Relaxed structures from a DFT study of Nb on Hf's site next to Zr on Hf's site in HfO2 (P21/c)

They can include metastable forms, forms that only their symmetry keeps from distorting, and reference structures, such as a clean host or a free molecule. Many lattices were held, and may come from another functional. Learned potentials proposed many of the starting structures, and made any amorphous part.

A supercell with the defect (46 Hf, 1 Nb, 96 O and 1 Zr atoms, net moment 1 μB), relaxed in HSE06:
144
Lattice="-4.2489 10.3633 -5.2169 4.2489 10.3633 5.2169 11.0918 -5.1816 -5.2374" pbc="T T T"
Nb 7.74 5.429 -8.916
O 6.169 6.514 -7.945
O 6.654 3.852 -7.723
O 6.648 9.029 -7.73
O 8.448 6.038 -7.07
O 8.484 0.877 -7.047
O 3.369 6.058 -7.037
O 8.483 11.236 -7.044
Hf 5.088 4.966 -6.76
Hf 5.083 10.151 -6.757
Hf 7.306 2.377 -6.317
Hf 2.192 7.556 -6.309
Hf 7.295 7.564 -6.315
O 9.025 -1.721 -6.034
O 3.907 3.465 -6.025
O 9.02 3.469 -6.03
O -1.204 8.645 -6.034
O 3.91 8.647 -6.027
O 9.024 8.635 -6.043
O 10.851 1.257 -5.35
O 10.846 6.434 -5.358
O 10.851 11.623 -5.352
O 10.862 -3.925 -5.337
O 5.74 1.257 -5.345
O 0.636 6.428 -5.342
O 5.736 6.441 -5.341
O 0.622 11.622 -5.338
O 5.746 11.623 -5.343
O 6.217 3.926 -5.114
O 1.109 9.114 -5.114
O 6.221 9.108 -5.119
O 8.051 1.718 -4.433
O 2.935 6.902 -4.422
O 8.054 6.89 -4.445
O -2.199 12.068 -4.421
O 2.935 12.08 -4.428
O 8.061 12.089 -4.429
Hf 9.767 -2.378 -4.151
Hf 9.764 7.985 -4.154
Hf 4.65 2.807 -4.146
Hf 9.765 2.807 -4.148
Zr -0.477 7.992 -4.133
Hf 4.651 7.99 -4.144
Hf -0.465 13.169 -4.137
Hf 4.651 13.171 -4.145
Hf 9.786 13.196 -4.145
Hf 6.875 0.216 -3.706
Hf 11.985 0.217 -3.712
Hf 1.76 5.397 -3.699
Hf 6.873 5.397 -3.704
Hf 11.99 5.394 -3.709
Hf 1.759 10.581 -3.7
Hf 6.882 10.588 -3.707
Hf 11.982 10.577 -3.712
Hf 6.874 15.762 -3.701
O 8.592 -0.872 -3.423
O 3.474 4.307 -3.413
O 8.589 4.307 -3.42
O -1.681 9.474 -3.404
O 3.471 9.49 -3.416
O 8.592 9.489 -3.427
O 3.475 14.671 -3.418
O 8.582 14.67 -3.415
O 5.308 1.335 -2.733
O 10.423 1.336 -2.736
O 0.2 6.509 -2.718
O 5.307 6.516 -2.73
O 10.424 6.515 -2.741
O 0.182 11.695 -2.728
O 5.307 11.698 -2.733
O 10.425 11.705 -2.739
O 5.306 16.88 -2.734
O 5.786 -1.335 -2.508
O 0.669 3.846 -2.5
O 5.784 3.848 -2.503
O 10.902 3.847 -2.509
O 0.659 9.038 -2.492
O 5.784 9.03 -2.508
O 10.899 9.029 -2.512
O 0.668 14.207 -2.501
O 5.783 14.211 -2.504
O 2.505 0.875 -1.818
O 7.617 0.874 -1.821
O 2.504 6.054 -1.813
O 7.62 6.058 -1.824
O 12.735 6.054 -1.826
O 2.5 11.237 -1.817
O 7.617 11.236 -1.822
O 2.503 16.417 -1.82
Hf 4.22 -0.216 -1.536
Hf -0.895 4.965 -1.526
Hf 4.216 4.964 -1.531
Hf 9.333 4.965 -1.539
Hf -0.902 10.144 -1.531
Hf 4.218 10.148 -1.535
Hf 9.334 10.148 -1.541
Hf -0.895 15.329 -1.525
Hf 4.217 15.328 -1.533
Hf 1.323 2.374 -1.093
Hf 6.44 2.375 -1.093
Hf 11.565 2.378 -1.091
Hf 1.326 7.555 -1.084
Hf 6.441 7.557 -1.094
Hf 11.557 7.555 -1.1
Hf 1.324 12.736 -1.087
Hf 6.442 12.739 -1.092
Hf 1.327 17.921 -1.088
O 3.039 3.457 -0.8
O 8.156 3.465 -0.81
O 13.282 3.472 -0.81
O 3.04 8.648 -0.804
O 8.158 8.646 -0.814
O 3.039 13.827 -0.804
O 4.875 6.437 -0.121
O 9.989 6.439 -0.129
O 4.872 11.618 -0.12
O 0.24 3.926 0.114
O 5.347 3.922 0.109
O 10.467 3.927 0.102
O 0.238 9.105 0.114
O 5.352 9.106 0.105
O 10.468 9.107 0.098
O 0.236 14.288 0.112
O 5.35 14.283 0.108
O 0.277 19.475 0.115
O 2.07 6.898 0.796
O 7.185 6.9 0.788
O 12.299 6.9 0.784
O 2.066 12.079 0.796
O 7.183 12.081 0.789
O 2.071 17.243 0.783
Hf 3.786 7.989 1.079
Hf 8.901 7.989 1.07
Hf 3.783 13.17 1.078
Hf 6.009 5.399 1.518
Hf 6.009 10.579 1.518
O 2.605 4.302 1.808
O 2.612 9.488 1.813
O 7.725 9.492 1.796
O 2.607 14.668 1.809
O 4.44 6.514 2.49
O 4.44 11.698 2.496
O 4.92 9.029 2.716
Hf 3.364 10.149 3.699
